First-principles data

At the PET-OMAD-S (machine-learned potential) level, Ti3TaNb2GeSi2 (Cm, #8) shows a formation energy from the elements of -0.68 eV per atom.
According to DFT-PBEsol, Rb2Ag2HfSe4 (C222, #21) has an atomic volume of 28.9 Å3/atom.
According to DFT-PBEsol, Pt3Co4Ni (Pm, #6) has a magnetic moment of 1.12 Bohr magnetons per atom.
According to DFT-PBEsol, Ca2MnBiO6 (C2/m) has a DOS within ~0.2 eV of E_F of 0.311 states/eV per atom, a spin polarisation near the Fermi level of 29.55 % and a max. atomic spin moment m_s of 2.619 μ_B.